Simulation summary

isotropic Eliashberg theory in PBEsol gives the zirconium rhodium silicide ZrRh₆Si₄ (P-6m2, hexagonal) a superconducting temperature by isotropic Eliashberg theory of 0.0 K. HSE06+D3 gives (Br₂)(ICl)₂ (P-1, triclinic) a formation energy of -0.11 eV per atom. r²SCAN+rVV10 predicts that the cesium barium iodide Cs₄BaI₆ (C2/m, monoclinic) (remark: without LO-TO splitting) has a highest zone-center phonon frequency of 103 cm⁻¹. r²SCAN gives the tantalum vanadium hydride TaVH₄ (R-3m, rhombohedral) a formation energy of -0.20 eV per atom.